DFT results

B4 magnesium oxide(11-20) surface, slab thickness = 8.3 Å by vdW-DF-C09 -> electron affinity χ 2.3 eV [expt.: MgO (Fm-3m): electron affinity = 0.85 eV]
tetragonal zircon bismuth vanadate(110) surface, slab thickness = 10.5 Å by r2SCAN -> electron affinity χ 5.2 eV